Within DFT-r2SCAN, LaAuIn6 (P4/mmm) is found to have a modulus of rigidity (G) of 13.3 GPa, a Young's modulus of elasticity of 37.3 GPa, a Poisson's ratio σ of 0.40, a density ρ of 8.12 g/cm3, a modulus of hydrostatic compression of 61.0 GPa and a Ranganathan–Ostoja-Starzewski anisotropy index of 4.7. Within r2SCAN+rVV10, AgSn3Se6 (R3) is found to have a bulk modulus B_0 of 50 GPa. Within DFT-r2SCAN, CoPt5Sb (P4/mmm) is found to have a volume dependence of the magnetic moment, ∂ln m/∂ln V of 0.28 and a modulus of hydrostatic compression of 203 GPa. C14H18Cl2HgN2 (P-4b2) was studied in r2SCAN+rVV10, where its number of electrons in occupied 2p states per N atom equals 3.4, its centroid of the occupied N 2p PDOS (E_VBM = 0) equals -4.63 eV, its number of electrons in occupied 1s states per H atom equals 0.7, its centroid of the occupied H 1s PDOS (E_VBM = 0) equals -5.33 eV, its number of electrons in occupied 5d states per Hg atom equals 9.9 and its centroid of the occupied Hg 5d PDOS (E_VBM = 0) equals -5.06 eV. Within DFT-r2SCAN, La2Pd9Al (Cmmm) is found to have a bare intraband plasma frequency ħω_p of 3.64 eV, a smallest principal value of unscreened ħω_p of 3.10 eV, a first (lowest) plasmon energy of 9.45 eV, a plasmonic figure of merit −ε′/ε″ at 633 nm of 0.21, a solar absorptance of an opaque sample of 40 % and a visible light transmission (VLT) through a 10 nm film of 23 %. Within DFT-r2SCAN, AgGaO(SeO4) (C2/c) is found to have a m_e*[010] of 0.32 m₀, an electron effective mass in a direction tilted 6 degrees from the perpendicular to the ab plane of 0.33 m₀ and an effective mass m_n* for electrons 6° away from the a axis of 0.41 m₀. Within DFT-r2SCAN, FeCoPt2 (P4/mmm) is found to have a bare intraband plasma frequency ħω_p of 6.38 eV, a plasmonic figure of merit −ε′/ε″ at 633 nm of 0.04, a solar absorptance of an opaque sample of 37 %, a visible light transmission (VLT) through a 10 nm film of 14 %, a spectral extent of optical hyperbolicity of 0.00 eV and an average imaginary part of the interband relative permittivity (800–2500 nm) of 21. Within r2SCAN+rVV10, Tl3La2BiSe6 (C2/m) is found to have an enthalpy of formation of -1.26 eV/atom. Within DFT-r2SCAN, Li4Pd2TlGe (P-4m2) is found to have an intensity reflection coefficient at 450 nm of 42 %, an intensity reflection coefficient at 550 nm of 78 %, an intensity reflection coefficient at 633 nm of 86 % and an intensity reflection coefficient at 650 nm of 87 %. Mg3Ga2Cl8 (C2/m) was studied in r2SCAN+rVV10, where its enthalpy of formation equals -1.75 eV/atom. LiTlNpF6 (P-31c) was studied in r2SCAN+U, where its average volume per atom equals 18.3 Å3/atom. RhIr2Al3 (P4/mmm) was studied in DFT-r2SCAN (remark: metallic, and in good metals electrons carry most of the heat), where its carrier thermal conductivity at 300 K according to the Wiedemann–Franz law equals 140 W/mK, its B/G equals 1.89, its speed of sound (longitudinal) equals 5.89 km s⁻¹, its transverse speed of sound equals 3.28 km s⁻¹, its average sound velocity equals 3.65 km s⁻¹, its θ_D equals 458 K and its minimum lattice thermal conductivity equals 1.2 W/mK.